a free-standing (111) film of 6 cation layers cut from monoclinic (P21/c) Hf0.5Zr0.5O2, Hf and Zr in alternate planes, bare, doped with 2 Y for Hf and 1 O vacancy per 49 Å² cell, dopants in the second cation layer by r²SCAN+rVV10 (remark: not checked against measurements) => energy to dissolve bixbyite Y2O3 in the host and precipitate monoclinic HfO2 0.106 eV per Y, change in the vacuum level difference across the slab relative to the undoped slab (surface closer to the dopants minus surface farther away) -0.80 eV
freestanding rutile-type TiO2 (P42/mnm) nanosheet with (110) faces and a thickness of 6 cation layers, p(2×1), clean surfaces, 1 Y on Ti sites plus 1 H interstitial per 38 Å², dopants in the central layers by r²SCAN+rVV10 (remark: not checked against measurements) => solution energy (taking up bixbyite Y2O3 and H2O and giving off rutile TiO2) 0.763 eV per Y, magnitude of the change in the vacuum-level step ΔE_vac due to doping 0.44 eV
free-standing (111) slab of polar orthorhombic (Pca21) HfO2 with 6 cation layers, [001] polar axis, 1×2 in-plane cell, 2 × (OH⁻ added to the positive side, H⁺ to the negative side), 2 × Hf→Y substitution and 1 × O vacancy in each 90 Å² cell, dopants at mid-thickness by r²SCAN+rVV10 (remark: not checked against measurements) => energy to dissolve bixbyite Y2O3 in the host and precipitate monoclinic HfO2 0.620 eV per Y
substrate-free film of 6 cation layers cut parallel to (10-10) from a wurtzite-type AlN crystal (P63mc), p(3×2), clean surfaces, 1 Y on Al sites per 92 Å², dopants in the top cation layer by r²SCAN+rVV10 (remark: not checked against measurements) => solution energy (taking up rock-salt YN and giving off wurtzite AlN) -0.179 eV per Y, change in the vacuum level difference across the slab relative to the undoped slab (surface closer to the dopants minus surface farther away) -0.88 eV